[AM05] LiAu₂Si (Fm3̄m): C44 = 55.64 GPa, νH = 0.377
[MACE-MPA-0 (machine-learned potential)] Mg₃Sc₂Rh (P4/mmm): C44 = 35.42 GPa, νH = 0.302, polycrystalline longitudinal sound velocity = 4.940 km s⁻¹, aggregate shear-wave velocity VS = 2.628 km s⁻¹, θD from the mean sound velocity = 315.5 K
[GGA-PBEsol] Ga₂AlB₂As₅ (R3m): C44 = 45.85 GPa, νH = 0.241, HV (empirical estimate) = 8.161 GPa, polycrystalline longitudinal sound velocity = 5.660 km s⁻¹, aggregate shear-wave velocity VS = 3.307 km s⁻¹, θD from the mean sound velocity = 409.9 K
[optPBE-vdW] CaSn₂ (P3̄m1): C44 = 23.80 GPa, νH = 0.296, polycrystalline longitudinal sound velocity = 3.447 km s⁻¹, aggregate shear-wave velocity VS = 1.854 km s⁻¹, θD from the mean sound velocity = 196.2 K